DFT results

Formula	Space group	Theory	Calculated absolute difference between the optical band gap and 2.1 eV [eV]
HfNBr	Pmmn, orthorhombic	derived from G0W0 with the Bethe-Salpeter equation (from r2SCAN)	1.08
Ba2CaMoO6	Fm-3m, cubic	derived from G0W0 with the Bethe-Salpeter equation (from r2SCAN)	0.86